DFT results

- tin (I41/amd, No. 141), white-tin structure type, loaded in tension along [110], other stresses relaxed: DFT (r2SCAN) d(Sn–Sn) (most elongated Sn–Sn bond, tensile strain ε = 0%) 3.050 Å, d(Sn–Sn) (most elongated Sn–Sn bond, tensile strain ε = 1%) 3.060 Å, d(Sn–Sn) (most elongated Sn–Sn bond, tensile strain ε = 2.5%) 3.075 Å, d(Sn–Sn) (most elongated Sn–Sn bond, tensile strain ε = 5%) 3.101 Å, d(Sn–Sn) (most elongated Sn–Sn bond, tensile strain ε = 7.5%) 3.126 Å, d(Sn–Sn) (most elongated Sn–Sn bond, tensile strain ε = 10%) 3.151 Å